DFT results

In experiments on unstrained USb2 (P4/nmm), the band gap is 0 eV (a metal, no gap). HSE06 gives USb2 in P4/nmm ([110] axis strained uniaxially by +1.5%) a calculated band gap of 0.00 eV.